DFT results

With ωB97X-D3(BJ), we obtain for the protonolysis reaction RhCl3 + CH3C(O)OH → Rh(CH3C(O)O)Cl2 + HCl in the gas phase a length of the new rhodium–oxygen bond in the first reaction product of 2.06 angstrom, a Mayer bond order of the new Rh-O bond in the first product of 1.04, a Hirshfeld charge of Rh in the first product of 0.54 e, a length of the newly formed H–Cl bond in the second product of 1.28 angstrom and a MBO of the newly formed H–Cl bond in product 2 of 0.99.